Computed values

1. Hf (P63/mmc): r²SCAN electron occupation of the 5d subshell per hafnium atom 3.0, hafnium 5d band centre (filled states only, Fermi level at zero) -1.67 eV
2. Nb6 S8 Zn1 (P-3): r²SCAN electron occupation of the 3d subshell per zinc atom 10, zinc 3d band centre (filled states only, Fermi level at zero) -6.52 eV, electron occupation of the 4d subshell per niobium atom 4.2, niobium 4d band centre (filled states only, Fermi level at zero) -3.04 eV, electron occupation of the 3p subshell per sulfur atom 4.5, sulfur 3p band centre (filled states only, Fermi level at zero) -4.48 eV
3. Sc6PdCu5 (Cmmm): r²SCAN electron occupation of the 3d subshell per scandium atom 1.9, scandium 3d band centre (filled states only, Fermi level at zero) -1.98 eV, electron occupation of the 4d subshell per palladium atom 9.3, palladium 4d band centre (filled states only, Fermi level at zero) -3.79 eV, electron occupation of the 3d subshell per copper atom 9.7, copper 3d band centre (filled states only, Fermi level at zero) -3.34 eV
4. C10H20Br2GeS4 (P2/c): r²SCAN+rVV10 electron occupation of the 4s subshell per germanium atom 1.9, occupied Ge 4s band center relative to the valence band maximum -6.33 eV, electron occupation of the 4p subshell per germanium atom 1.8, electron occupation of the 2p subshell per carbon atom 3.2, electron occupation of the 1s subshell per hydrogen atom 0.7, occupied H 1s band center relative to the valence band maximum -5.89 eV
5. C3H10Br3NSn (P21): r²SCAN+rVV10 electron occupation of the 2p subshell per nitrogen atom 2.7, occupied N 2p band center relative to the valence band maximum -7.30 eV, electron occupation of the 1s subshell per hydrogen atom 0.6, occupied H 1s band center relative to the valence band maximum -5.74 eV, electron occupation of the 5s subshell per tin atom 1.9, occupied Sn 5s band center relative to the valence band maximum -5.08 eV
6. Ba1 Mn1 Mo1 O6 (P312): r²SCAN+U electron occupation of the 5p subshell per barium atom 5.9, occupied Ba 5p band center relative to the valence band maximum -10.20 eV, electron occupation of the 3d subshell per manganese atom 4.8, occupied Mn 3d band center relative to the valence band maximum -3.60 eV, electron occupation of the 4d subshell per molybdenum atom 3.2, occupied Mo 4d band center relative to the valence band maximum -4.26 eV
7. MgAuGa (Pnma): r²SCAN electron occupation of the 5d subshell per gold atom 9.6, gold 5d band centre (filled states only, Fermi level at zero) -5.56 eV, electron occupation of the 4s subshell per gallium atom 1.4, gallium 4s band centre (filled states only, Fermi level at zero) -6.66 eV, electron occupation of the 4p subshell per gallium atom 2.8, gallium 4p band centre (filled states only, Fermi level at zero) -3.55 eV
8. Bi2 Pd6 Sn1 (I4mm): r²SCAN electron occupation of the 6s subshell per bismuth atom 1.8, bismuth 6s band centre (filled states only, Fermi level at zero) -11.10 eV, electron occupation of the 6p subshell per bismuth atom 3.1, bismuth 6p band centre (filled states only, Fermi level at zero) -3.20 eV
9. NiPdAgIn (F-43m): r²SCAN electron occupation of the 3d subshell per nickel atom 9.0, nickel 3d band centre (filled states only, Fermi level at zero) -1.24 eV, electron occupation of the 4d subshell per palladium atom 9.4, palladium 4d band centre (filled states only, Fermi level at zero) -3.08 eV, electron occupation of the 4d subshell per silver atom 9.8, silver 4d band centre (filled states only, Fermi level at zero) -4.92 eV
10. C20H28N2O4 (P-1): r²SCAN+rVV10 electron occupation of the 2p subshell per nitrogen atom 4.0, occupied N 2p band center relative to the valence band maximum -7.27 eV
11. Ga1 La5 Rh2 (I4/mcm): r²SCAN electron occupation of the 5d subshell per lanthanum atom 2.1, lanthanum 5d band centre (filled states only, Fermi level at zero) -1.76 eV, electron occupation of the 4f subshell per lanthanum atom 0.2, lanthanum 4f band centre (filled states only, Fermi level at zero) -1.51 eV, electron occupation of the 4d subshell per rhodium atom 8.3, rhodium 4d band centre (filled states only, Fermi level at zero) -2.57 eV
12. Mg2Cu2Ge (C2/c): r²SCAN electron occupation of the 3d subshell per copper atom 9.8, copper 3d band centre (filled states only, Fermi level at zero) -3.49 eV, electron occupation of the 4s subshell per germanium atom 1.7, germanium 4s band centre (filled states only, Fermi level at zero) -8.99 eV, electron occupation of the 4p subshell per germanium atom 4.0, germanium 4p band centre (filled states only, Fermi level at zero) -3.38 eV